Q: What does r2SCAN+rVV10 give for a top Mn atom (originally bonded to 5 Cl) carrying 2 CO on (101̄4) surface of MnCl₂ (surface unit cell of 1.58 nm²) (remark: a state may be metastable)?
A: The Bader charge of the Mn atom is 1.45 e, the total Bader charge of the ligands is -0.04 e, the outward displacement of the Mn atom is 0.35 Å, the length of the Mn atom's shortest bond to the surface is 2.47 Å and the number of the Mn atom's remaining bonds to the surface is 4.